HSE06 hybrid DFT run on SrLaGaO4 (space group I4mm), on the lattice of SrLaAlO4 finished: computed direct band gap = 4.995 eV, hole conductivity effective mass (directional harmonic mean) = 0.811 m_0
GLLB-SC run on tetragonal Mg3BN3 (space group P4/mmm), +1.5% equibiaxial strain in (100) finished: computed direct band gap = 1.985 eV
HSE06 hybrid DFT run on TlSnSbBr6 (space group P312), -3.6% biaxial strain in the (0001) plane finished: computed direct band gap = 2.631 eV, elastic strain energy = 7.105 meV/atom, ⟨σ_∥⟩ (tension positive) = -0.779 GPa
TPSSh run on C10H6Se2 (space group P-1) finished: computed direct band gap = 3.124 eV
PBEsol+D3(BJ) run on rhombohedral CuRbF6 (space group R-3) finished: computed direct band gap = 0.631 eV
B1WC run on cubic Be3MgSe4 (space group P-43m) finished: computed direct band gap = 3.566 eV
DFT-LDA run on trigonal TeAsBr (space group P3m1) finished: computed direct band gap = 1.019 eV
GW (G₀W₀@HSE06) run on trigonal ordered Ba0.5Ca0.5AgAs (space group P-3m1), uniaxially strained by +0.75% along [11-20] finished: computed direct band gap = 0.461 eV
HSE06+D3(BJ) run on GaSeBr7 (space group Pc), -1% uniaxial strain along [100] finished: computed direct band gap = 3.194 eV
evGW0@r2SCAN run on triclinic C2H6N10O2 (space group P-1) finished: computed direct band gap = 6.402 eV
HISS run on triclinic ordered Al0.5Ga0.5PTe2Se2 (space group P1) finished: computed direct band gap = 1.752 eV
GW (G₀W₀@r2SCAN) run on trigonal Zn4CdMgO6 (space group P3), -1.5% equibiaxial strain in (0001) finished: computed direct band gap = 2.508 eV
HSE06 hybrid DFT run on monoclinic Si3C4 (space group C2/m) finished: computed direct band gap = 2.354 eV, hole conductivity effective mass (directional harmonic mean) = 0.439 m_0
HSE06 hybrid DFT run on ScInSe2O8 (space group P-3m1) finished: computed direct band gap = 4.235 eV, median photon energy of the optical transitions = 9.048 eV
PBE0-1/3 run on tetragonal CuLiPb2S2F2 (space group P-4m2), -2.4% equibiaxial strain in (001) finished: computed direct band gap = 3.542 eV
HSE06+D3(BJ) run on GeSeS (space group P-4m2) finished: computed direct band gap = 1.285 eV